DFT results

compound, symmetry, functional, result
monoclinic thallium copper protactinium sulfide (TlCuPaS4), P21/m, r2SCAN, states at the Fermi level per eV per atom of its element (Tl 6s) 0.001; states at the Fermi level per eV per atom of its element (Tl 6p) 0.007; states at the Fermi level per eV per atom of its element (Cu 3d) 0.094; states at the Fermi level per eV per atom of its element (Pa 6d) 0.027; states at the Fermi level per eV per atom of its element (Pa 5f) 0.26; states at the Fermi level per eV per atom of its element (S 3p) 0.096
tetragonal calcium ruthenium rhodium silicide (CaRuRhSi2), I-4m2, r2SCAN, states at the Fermi level per eV per atom of its element (Ca 3d) 0.44; states at the Fermi level per eV per atom of its element (Ru 4d) 0.69; states at the Fermi level per eV per atom of its element (Rh 4d) 0.29; states at the Fermi level per eV per atom of its element (Si 3p) 0.27
Nb6GaAl, Pm-3, r2SCAN, states at the Fermi level per eV per atom of its element (Nb 4d) 1.59; states at the Fermi level per eV per atom of its element (Ga 4s) 0.048; states at the Fermi level per eV per atom of its element (Ga 4p) 0.48; states at the Fermi level per eV per atom of its element (Al 3p) 0.41
monoclinic Co3Sb5As, P2/m, r2SCAN, states at the Fermi level per eV per atom of its element (Co 3d) 0.46; states at the Fermi level per eV per atom of its element (Sb 5s) 0.016; states at the Fermi level per eV per atom of its element (Sb 5p) 0.17; states at the Fermi level per eV per atom of its element (As 4s) 0.015; states at the Fermi level per eV per atom of its element (As 4p) 0.15
La8As3P3N, R-3m, r²SCAN+rVV10, states at the Fermi level per eV per atom of its element (La 5d) 0.60; states at the Fermi level per eV per atom of its element (La 4f) 0.053; states at the Fermi level per eV per atom of its element (As 4s) 0.002; states at the Fermi level per eV per atom of its element (As 4p) 0.087; states at the Fermi level per eV per atom of its element (P 3p) 0.074; states at the Fermi level per eV per atom of its element (N 2p) 0.006
orthorhombic La4GaSn3 intermetallic, Pmm2, r2SCAN, states at the Fermi level per eV per atom of its element (La 5d) 0.70; states at the Fermi level per eV per atom of its element (La 4f) 0.055; states at the Fermi level per eV per atom of its element (Ga 4s) 0.010; states at the Fermi level per eV per atom of its element (Ga 4p) 0.19; states at the Fermi level per eV per atom of its element (Sn 5s) 0.009; states at the Fermi level per eV per atom of its element (Sn 5p) 0.20
orthorhombic AsTe5, Cmmm, r²SCAN+rVV10, states at the Fermi level per eV per atom of its element (As 4s) 0.056; states at the Fermi level per eV per atom of its element (As 4p) 0.22; states at the Fermi level per eV per atom of its element (Te 5s) 0.029; states at the Fermi level per eV per atom of its element (Te 5p) 0.49
HfNb2Mo, Immm, r2SCAN, states at the Fermi level per eV per atom of its element (Hf 5d) 0.72; states at the Fermi level per eV per atom of its element (Nb 4d) 0.99; states at the Fermi level per eV per atom of its element (Mo 4d) 0.81
NdIrGe2, Immm, r2SCAN, states at the Fermi level per eV per atom of its element (Nd 5d) 0.43; states at the Fermi level per eV per atom of its element (Ir 5d) 0.36; states at the Fermi level per eV per atom of its element (Ge 4s) 0.023; states at the Fermi level per eV per atom of its element (Ge 4p) 0.22
tetragonal NbZn2Ga intermetallic, P4/mmm, r2SCAN, states at the Fermi level per eV per atom of its element (Nb 4d) 0.54; states at the Fermi level per eV per atom of its element (Zn 3d) 0.010; states at the Fermi level per eV per atom of its element (Ga 4s) 0.003; states at the Fermi level per eV per atom of its element (Ga 4p) 0.13
monoclinic scandium hafnium tin nitride (Sc4Hf2Sn3N3), C2/c, r2SCAN, states at the Fermi level per eV per atom of its element (Sc 3d) 0.43; states at the Fermi level per eV per atom of its element (Hf 5d) 0.55; states at the Fermi level per eV per atom of its element (Sn 5s) 0.025; states at the Fermi level per eV per atom of its element (Sn 5p) 0.23; states at the Fermi level per eV per atom of its element (N 2p) 0.046
orthorhombic Cr5Rh intermetallic, Cmmm, r2SCAN, states at the Fermi level per eV per atom of its element (Cr 3d) 0.45; states at the Fermi level per eV per atom of its element (Rh 4d) 0.75
perovskite EuMnO3, -, r²SCAN+U, states at the Fermi level per eV per atom of its element (Eu 5d) 0.027; states at the Fermi level per eV per atom of its element (Eu 4f) 3.70; states at the Fermi level per eV per atom of its element (Mn 3d) 0.26; states at the Fermi level per eV per atom of its element (O 2p) 0.15
orthorhombic La3Au4Zn2 intermetallic, Amm2, r2SCAN, states at the Fermi level per eV per atom of its element (La 5d) 1.06; states at the Fermi level per eV per atom of its element (La 4f) 0.14; states at the Fermi level per eV per atom of its element (Au 5d) 0.055; states at the Fermi level per eV per atom of its element (Zn 3d) 0.006
Hf4Ti2C3S3, C2/c, r2SCAN, states at the Fermi level per eV per atom of its element (Hf 5d) 0.25; states at the Fermi level per eV per atom of its element (Ti 3d) 0.53; states at the Fermi level per eV per atom of its element (C 2p) 0.026; states at the Fermi level per eV per atom of its element (S 3p) 0.025
hexagonal ordered Ba0.5Sr0.5Pt, P-6m2, r2SCAN, states at the Fermi level per eV per atom of its element (Ba 5d) 0.27; states at the Fermi level per eV per atom of its element (Sr 4d) 0.19; states at the Fermi level per eV per atom of its element (Pt 5d) 0.058